near-interface O vacancy in SiO₂/Si(111) (5.6 Å into the amorphous SiO2 from interface 2, at a site bonded to 2 Si) was studied in TASK (remark: one site in one model; one charge is only metastable; the same calculation in HSE06 missed its lab check), where its transition level above valence band of Si (+2/+1) equals -0.45 eV, its transition level above valence band of Si (+2/0) equals -1.67 eV and its transition level above valence band of Si (+1/0) equals -2.89 eV.